B3PW91 gives Zn2GeTe4 (I-42m) (+1.5% uniaxial strain along [100]) a theoretical energy band gap of 1.75 eV.